Task: estimate the HSE06 hybrid DFT result for S on N's site next to a vacancy of Ga in wurtzite GaN (space group P63mc) (charge -1, spin 1/2, about C1 symmetry, nucleus: Ga with 4 N at 1.93 to 1.96 Å, 1.93 Å from the atom with the most spin).
Answer: e²qQ/h for ⁶⁹Ga 14.3 MHz, EFG asymmetry parameter η 0.21, Voronoi spin population of the atom -0.004 electrons, spin-up minus spin-down s occupation in the atom's PAW sphere -0.006 electrons, net p-electron spin within the atom's projector augmented-wave sphere -0.011 electrons and d contribution to the site's PAW-sphere spin magnetisation 0.009 electrons

Q: What does HSE06 hybrid DFT give for the complex formed by substitutional Be on the Ga site and substitutional Zr on the Ga site (Be<sub>Ga</sub>–Zr<sub>Ga</sub>) in β-Ga<sub>2</sub>O<sub>3</sub> (charge +1, spin 1/2, on the Ga site with 4 O at a mean 1.84 Å and the Ga site with 6 O at a mean 2.00 Å, about C1 symmetry, nucleus: Ga with 6 O at 1.92 to 2.11 Å, 2.11 Å from the atom with the most spin)?
A: The e²qQ/h for ⁶⁹Ga is 22.0 MHz, the EFG asymmetry parameter η is 0.22, the Voronoi spin population of the atom is -0.006 electrons, the spin-up minus spin-down s occupation in the atom's PAW sphere is -0.003 electrons, the net p-electron spin within the atom's projector augmented-wave sphere is -0.006 electrons and the d contribution to the site's PAW-sphere spin magnetisation is -0.001 electrons.